Q: What does HSE06@PBE give for α-B<sub>2</sub>O<sub>3</sub>?
A: The computed direct band gap is 8.789 eV.

Task: estimate the r2SCAN result for monoclinic ordered Mg<sub>0.5</sub>Cd<sub>0.5</sub>Sn<sub>2</sub>O<sub>3</sub> (space group Pm) ((001) biaxial strain, ε = -1%) (remark: doubtful: the gap is so narrow that the bands may be crossed or inverted).
Answer: computed direct band gap 1.368 eV